DFT results

1. monoclinic ordered SnS0.25Se0.75 (Pm): rev-vdW-DF2 atomic volume 26.8 A^3/atom
2. rhombohedral ordered KCl0.5I0.5 (R-3m): DFT (PBE) atomic volume 38.9 A^3/atom
3. orthorhombic MnCrN2F2 (Cmm2), (2+2) SL: DFT (PBEsol) atomic volume 10.5 A^3/atom
4. orthorhombic ordered CoGe0.5Si0.5 (Pmn21): PET-OMat-S (machine-learned potential) atomic volume 12.5 A^3/atom
5. monoclinic ordered NiSi0.25Ge0.75 (Pm): PET-OMat-S (machine-learned potential) atomic volume 13.3 A^3/atom
6. tetragonal Ag-Au compound AgAu (P4/mmm), (1+1) SL: RPBE+D3 atomic volume 18.1 A^3/atom
7. Y2TaNbO8 (P2), 1 + 1 superlattice: DFT (PBEsol) atomic volume 12.1 A^3/atom
8. trigonal WMoSeSTe2 (P3m1), (1+1) SL: PET-MAD-S 1.6+D3(BJ) (machine-learned potential) atomic volume 22.0 A^3/atom
9. monoclinic CdHgZn2Se2Te2 (Pc), (2+2) SL: Stillinger-Weber (force field) atomic volume 28.1 A^3/atom
10. monoclinic Ga3AlP2Sb2 (Cm): r2SCAN meta-GGA atomic volume 24.4 A^3/atom
11. Zr2CSe MAX phase (P63/mmc): DFT-LDA atomic volume 15.6 A^3/atom
12. hexagonal Ta2CN (P-62m), (2+2) SL: r2SCAN meta-GGA atomic volume 11.8 A^3/atom
13. orthorhombic MgCdZn2S3Te (Pmm2), (1+1) SL: DFT (PBE) atomic volume 24.5 A^3/atom
14. trigonal Au-Pd compound AuPd2 (P-3m1): r2SCAN meta-GGA atomic volume 15.8 A^3/atom
15. cubic Li2BSb (Fm-3m): PET-OMat-S (machine-learned potential) atomic volume 15.0 A^3/atom
16. orthorhombic SnSi2CGe2 (Imm2): DFT (PBE) atomic volume 19.8 A^3/atom